Crystal, System, Theory, Result
the gas-phase protolysis Ti(CH3)Cl3 + CH3CH(CH3)OH → Ti(CH3CH(CH3)O)Cl3 + CH4, -, ωB97X-D3(BJ), Ti-O distance (new bond in the first product) 1.71 Å; Ti-O Mayer bond order (new bond in the first product) 1.20; Hirshfeld charge on the Ti in the first product 0.47 e; H-C distance (new bond in the second product) 1.10 Å; H-C Mayer bond order (new bond in the second product) 1.00
the third transition state in the aqueous cleavage of the Ti-O bond of TiF3-OSi(OH)3 (a cluster model of a silicate of Ti) by HF, "3 further explicit waters, etchant at 1 mol/L, a path on which the metal first binds the new group; at this point: Ti-O breaks", B3LYP-D4/C-PCM, Ti-O distance (bond to the leaving group) 3.346 Å; magnitude of the imaginary frequency 54 cm-1
the third intermediate in the aqueous cleavage of the Ti-O bond of Ti(OSiH3)2(OH)-OSiH3 (a cluster model of a silicate of Ti) by H2O2 (keeping its O-O bond), "3 further explicit waters, etchant at 1 mol/L, a path on which the metal first binds the new group; at this point: with the bond whole and a new group other than water on the metal", B3LYP-D4/C-PCM, Ti-O distance (bond to the leaving group) 1.871 Å
the second transition state in the aqueous cleavage of the Ti-O bond of Ti(OSiH3)2(OH)-OSiH3 (a cluster model of a silicate of Ti) by F⁻, "3 further explicit waters, etchant at 1 mol/L, a path on which the metal first binds the new group; at this point: H transfer", B3LYP-D4/C-PCM, Ti-O distance (bond to the leaving group) 2.089 Å; magnitude of the imaginary frequency 400 cm-1